Computed values

rhombohedral LiPb(10-11) on top of cubic TiC(100)
functional: r2SCAN+rVV10
work of separation: 1.37 J m⁻²
minimum interfacial distance: 2.13 angstrom
work function difference (LiPb minus TiC): -1.89 eV

PtSTe/WSi2N4 heterobilayer
functional: r2SCAN+rVV10 with HSE06 band edges
remark: this method failed a lab check: barrier for holes
VBM of WSi2N4 relative to PtSTe: -0.782 eV

Hf2Si on Si(100), with O segregation
functional: DFT (r2SCAN)
γ_int: 0.17 J m⁻²

Mg(0001) bonded to Sc2O3(110)
functional: r2SCAN+rVV10 with HSE06 band edges
electron barrier height: 1.61 eV

Pt-for-Mo substitution at the MoSi2/Si interface, MoSi2(110) ∥ Si(111), 0.49×10¹⁴ per cm²
functional: DFT (r2SCAN)
remark: another sort of site lies lower; a nearly equal site gives another shift; the contact is strongly strained; an idealized interface; this method failed its lab check
dopant energy at the interface relative to that in bulk MoSi2: -1.45 eV

amorphous Al0.6Si0.4O1.7 in contact with GaN
functional: r2SCAN with hybrid band edges
remark: a learned potential made the glass; this method failed a lab check: barrier for electrons
conduction band offset (CBO, barrier for electrons): 3.379 eV

hexagonal Co(0001) on top of rhombohedral RbNdSe2(0001)
functional: r2SCAN+rVV10
remark: this method failed a lab check: work of separation
work of separation: 0.35 J m⁻²

Fm-3m Pd(110) on Pnma YScO3(100)
functional: r2SCAN+rVV10
remark: this method failed a lab check: work of separation
work of separation: 1.70 J m⁻²

amorphous Ba2P2O7 on 4H-SiC
functional: DFT (r2SCAN)
remark: a learned potential made the glass
volumetric mass density of the gate dielectric: 3.912 g cm⁻³
electronic dielectric constant of the gate insulator: 2.555

amorphous HfO2–crystalline AgTc interface
functional: DFT (r2SCAN)
remark: a learned potential made the glass
vacuum work function of the electrode cleaved from the insulator: 4.320 eV
work of adhesion Wad for rigid separation: 1.543 J m⁻²

orthorhombic Ge2ON2(110) on top of zircon-type ZrSiO4(110)
functional: r2SCAN+rVV10
work of separation: 1.12 J m⁻²
minimum interfacial distance: 1.73 angstrom
dipole potential step across the interface: 0.59 eV

Er3Si5 on Si(110), with W segregation
functional: DFT (r2SCAN)
γ_int: 0.53 J m⁻²

marcasite-type OsSb2(110)/rhombohedral BaTiO3(11-20) interface
functional: r2SCAN+rVV10 with HSE06 band edges
VBM of OsSb2 relative to BaTiO3: 2.58 eV
CBM of OsSb2 relative to BaTiO3: -0.20 eV

TiZn3 on 4H-SiC(0001)
functional: DFT (r2SCAN)
γ_int: 1.39 J m⁻²

S substituting for Si at the type-A CoSi2(111)/Si(111) interface, 1.95×10¹⁴ per cm²
functional: hybrid DFT (HSE06)
remark: a nearly equal site gives another shift; a lone dopant may differ; an idealized interface; the same calculation in r2SCAN failed its lab check
change in electron barrier height upon doping: 0.27 eV

monoclinic Nb6C5(021) on a cubic PbTiO3(100) substrate
functional: r2SCAN+rVV10 with HSE06 band edges
remark: this method failed a lab check: a barrier's change between two metals on one substrate
electron barrier height: 0.17 eV
hole barrier height: 2.54 eV

interstitial H at the C54-TiSi2(311)/Si(111) interface, 1.3×10¹⁴ per cm²
functional: DFT (r2SCAN)
remark: an idealized interface; this method failed its lab check
electron injection barrier at the contact: 0.26 eV
Schottky barrier height for holes: 0.52 eV

Immm RbO(011) on R-3m NaHoS2(0001)
functional: r2SCAN+rVV10 with HSE06 band edges
remark: 4f levels left out
VBM of RbO relative to NaHoS2: 0.97 eV
CBM of RbO relative to NaHoS2: 1.36 eV

rhombohedral ZnSnF6(11-20) on top of rhombohedral LiTaO3(11-20)
functional: r2SCAN+rVV10
work of separation: 1.84 J m⁻²
minimum interfacial distance: 1.83 angstrom
dipole potential step across the interface: 1.16 eV

cubic C(111) on top of hexagonal BaAgP(0001)
functional: r2SCAN+rVV10
minimum interfacial distance: 2.64 angstrom

amorphous Y0.7Ge0.3O1.65 in contact with GaN
functional: dielectric-dependent PBE0
remark: a learned potential made the glass
calculated insulator band gap: 5.888 eV

amorphous Al2O3–PtW interface
functional: DFT (r2SCAN)
remark: a learned potential made the glass; this method failed a lab check: effective work function on HfO₂
EWF: 4.692 eV

Hf2Au on AlGaAs2(001)
functional: r2SCAN with HSE06 band edges
remark: this method failed its lab check
electron barrier height: 0.74 eV
hole barrier height: 1.00 eV

junction between InP and In0.625Al0.375As0.8125P0.1875, strained to InP (110)
functional: HSE06 + spin-orbit coupling
CBM of In0.625Al0.375As0.8125P0.1875 relative to InP: 0.135 eV
VBM of InP relative to In0.625Al0.375As0.8125P0.1875: -0.191 eV
calculated band gap of InP: 1.384 eV
calculated band gap of In0.625Al0.375As0.8125P0.1875: 1.328 eV

junction between Ge and AlGaAs (Al content 43.75%), strained to Ge (110)
functional: HSE06 + spin-orbit coupling
remark: this method failed a lab check: barrier for electrons
CBM of Al0.4375Ga0.5625As relative to Ge: 0.330 eV

CsCl-type NdZn(110) on top of trigonal Sb2Te(0001)
functional: r2SCAN+rVV10
work of separation: 1.75 J m⁻²
minimum interfacial distance: 2.60 angstrom
work function difference (NdZn minus Sb2Te): -1.06 eV

WS2/In2Se3-tet heterobilayer
functional: r2SCAN+rVV10 with HSE06 band edges
remark: this method failed a lab check: barrier for holes
VBM of In2Se3-tet relative to WS2: 0.371 eV

amorphous Pr2Zr2O7 in contact with GaN
functional: r2SCAN with hybrid band edges
remark: a learned potential made the glass; 4f levels left out
valence band offset (VBO, barrier for holes): 0.726 eV

junction between SiGe (Ge content 93.75%) and InAlP (In content 50%), strained to Ge (110)
functional: HSE06 + spin-orbit coupling
VBM of Si0.0625Ge0.9375 relative to In0.5Al0.5P: 1.287 eV
calculated band gap of Si0.0625Ge0.9375: 0.740 eV
calculated band gap of In0.5Al0.5P: 2.166 eV

amorphous Ta0.8Ga0.2O2.3 in contact with 4H-SiC
functional: DFT (r2SCAN)
remark: a learned potential made the glass
volumetric mass density of the gate dielectric: 6.382 g cm⁻³
electronic dielectric constant of the gate insulator: 3.692

P3121 Te(10-10) on F-43m ZnTe(110)
functional: r2SCAN+rVV10 with HSE06 band edges
VBM of Te relative to ZnTe: 0.15 eV
CBM of Te relative to ZnTe: -1.47 eV

La(111) bonded to W-terminated WC(0001)
functional: r2SCAN+rVV10
equilibrium interfacial distance d0: 2.73 angstrom